Q: What does GAM give for YbNi2AsP (Fmm2)?
A: The mean atomic volume is 14.5 Å3/atom.

Q: What does r2SCAN+D3(BJ) give for BiAsSe2S (C2/m)?
A: The calculated energy gap is 0.33 eV.